First-principles data

Pt (111), bare, inhibitor layer of acetic acid (bound by AcOH → C2H3O2* + ½ H2), 1.67 nm² cell / RPBE//r2SCAN+rVV10 (remark: r2SCAN+rVV10 missed its lab check on layers' densities and losses) / reaction energy per newly adsorbed molecule as the surface density rises from 4.8 to 6 molecules/nm² 0.99 eV / reaction energy per newly adsorbed molecule as the surface density rises from 6 to 6.6 molecules/nm² 1.38 eV / reaction energy per newly adsorbed molecule as the surface density rises from 6.6 to 7.2 molecules/nm² 1.92 eV / reaction energy per newly adsorbed molecule as the surface density rises from 7.2 to 7.8 molecules/nm² 3.67 eV
4H-SiC (P63mc), O on C's site next to P on Si's site, 4H polytype, charge +2, spin 1/2, on the hexagonal site of C and the quasi-cubic site of Si, about Cs symmetry, nucleus: P with 3 C at 1.78 to 1.79 Å, part of the defect and with the most spin / PBEsol on HSE06 geometries / Voronoi atomic spin population ρ 0.423 electrons
ferroelectric orthorhombic hafnium oxide, substitutional Br on the O site, on the 4a site with 3 Hf + 1 O neighbours at a mean 2.21 Å, with the pure elements as reservoirs / rev-vdW-DF2 with HSE06 band edges (remark: not converged with the cell's size; not checked against measurements) / formation energy ΔE_f with the Fermi level at the center of the bandgap 6.26 eV / ground-state defect charge for E_F − E_V = E_g/2 1 e
α-AlF3(01-12) at its fivefold site, reaction Al* + 3 F* + 3 Sn(acac)2(g) → Al vacancy + Al(acac)3(g) + 3 SnF(acac)(g) at a top Al atom (originally bonded to 5 F), 1.92 nm² cell / r2SCAN+rVV10 (remark: this method missed its lab check on which materials etch) / total reaction energy per atom removed 3.79 eV
shorted metal-ferroelectric-metal structure of Pca2_1 Hf0.5Zr0.5O2(111) with Ru(0001) as top and bottom electrodes, 6 cation planes thick, ordered alloy, hcp Ru strained to fit the film, abrupt single-domain model, polarization counted from cubic fluorite, with 1/4 O removed for each outermost cation at its top interface, polarized toward the top interface / RPBE on r2SCAN+rVV10 geometries (remark: not checked against measurements) / top-interface CBO shift from the stoichiometric-interface value -0.14 eV
zinc-blende Ge0.5Si0.5 (F-43m, cubic), substitutional Br on the Ge site, ordered model, charge +1, no free-carrier scattering / PBEsol (partly with r2SCAN force constants) + T-matrix and Boltzmann transport (remark: the same calculation in r2SCAN missed its lab check on dopants that give free carriers; rough, as its electronic state depends on the k-points; the real, disordered material conducts heat much less well) / concentration of defects at which the phonon thermal conductivity at 300 K falls by 10% 1.1e+18 per cm³ / concentration of defects at which the phonon thermal conductivity at 300 K falls by 50% 2.6e+19 per cm³
gas-phase dissociation SbHMe → SbMe + H / ωB97M-V//ωB97X-D3(BJ) (remark: not checked against measurements) / BDE at 0 K 2.63 eV
a Si dangling bond (backed by two O and one Ge) near the interface of SiO2 on Ge(001), 1.1 Å into the amorphous SiO2 from interface 2, total charge +1, reaction: Si-H + H in a bond of the channel → bare Si + H2 / r2SCAN (remark: one path at one site in one model; the bonds that change differ from those named; more than one step, with one saddle converged; the same calculation in HSE06 missed its lab check) / transition-state energy relative to the isolated neutral dangling bond, gas-phase H2 and a hole at the Ge valence-band maximum 1.21 eV
a-GaZnO (Ga:Zn = 1:5), O atom (bonded to 1 Ga and 3 Zn; 3.81 Å from the defect) at interstitial H (charge -1; as a hydroxyl; nearest metals Zn at 2.3 Å, Zn at 2.4 Å, Ga at 2.5 Å, Zn at 2.5 Å and Zn at 2.6 Å) / LAK on r2SCAN geometries (remark: such values missed their lab check; a learned potential made the glass; it may ionize in a larger cell; metals trap two of the electrons, and in HSE06 such forms are almost never as stable as charge +1; includes a lasting rearrangement of the glass) / NQCC C_Q for ¹⁷O -2.54 MHz
Rh2Si (rhodium silicide) (Pnma, orthorhombic), Si on Rh's site paired with one Rh vacancy / RPBE (remark: the same calculation in r2SCAN missed its lab check on diffusion in compounds) / effective formation energy at 300 °C and exact stoichiometry 3.59 eV
gas-phase reaction Al(CH3CH(CH2)CH3)Cl2 → Al(CH3CH(CH2)CH3)Cl + Cl / ωB97M-V//PBE0-D3(BJ) (remark: not checked against measurements) / Δ_rH(298 K) 504.1 kJ mol⁻¹
gas-phase reaction Y(NEt2)3 → YH(NEt2)2 + EtN=CHMe / ωB97M(2)//PBE0-D3(BJ) (remark: not checked against measurements; the saddle lies below the separated products) / ΔH^‡(298 K), single step 93.5 kJ mol⁻¹
Ir(CH2CHCH2)(CO)2* → Ir(CO)2* + CH2CHCH2* on Ir(111) / rev-vdW-DF2 (remark: this method missed its lab check) / E_a from the adsorbed reactant 0.83 eV
initially bare α-quartz SiO2(0001), closed by siloxane bridges, after replacing 1.4 O per nm² by 2 Cl each, 1.44 nm² cell / r2SCAN+rVV10 (remark: a rebuilt layer, which a real surface needn't reach; from a provisional projection) / average ICOHP per intact Si–O backbond prior to modification, for raised surface Si coordinated to 2 added Cl -9.18 eV / average ICOHP of the intact Si–O back bonds after modification for a lifted surface Si atom bonded to 2 added Cl -8.56 eV
amorphous MoO3 with 4.1 OH/nm² (model of the native oxide on Mo), reaction Si(nPr)(OMe)3 → Si(nPr)(OMe)2* + OMe* (Si(nPr)(OMe)3 = trimethoxy(propyl)silane), 1.46 nm² cell, gas at 10 Pa / transition-state theory on r2SCAN+rVV10 (remark: this method missed its lab check on sticking probabilities; from a constrained structure, not a true saddle; one patch of a glass that a learned potential made; the product can fall back, so it assumes a further step that takes 1 s; with estimated vibrations) / log10 of the net rate per site in s⁻¹ at 150 °C, for this reaction in the absence of competing ones -0.6 / log10 of the net rate per site in s⁻¹ at 250 °C, for this reaction in the absence of competing ones -3.6 / log10 of the net rate per site in s⁻¹ at 350 °C, for this reaction in the absence of competing ones -5.6 / log10 of the net rate per site in s⁻¹ at 450 °C, for this reaction in the absence of competing ones -7.1
gas-phase reaction VEt4 + NH3 → VEt3(NH2) + C2H6 / PBE0-D3(BJ) / modulus of the imaginary harmonic frequency of the transition structure 1332 cm-1 / r‡(N···H), breaking 1.265 angstrom / r‡(V···C), breaking 2.292 angstrom / length of the incipient C-H bond at the first-order saddle point 1.428 angstrom / length of the incipient V-N bond at the first-order saddle point 2.051 angstrom